DFT results

Calculations on Sr$_4$Mg$_3$ (space group I4/mmm) with DFT-r2SCAN yield a mean atoms-in-molecules (AIM) charge on Sr of 0.91 e and a mean atoms-in-molecules (AIM) charge on Mg of -1.21 e. With DFT-HSE06, we obtain for CsRb2YBr6 (space group P21/c) a calculated band-gap energy of 5.68 eV.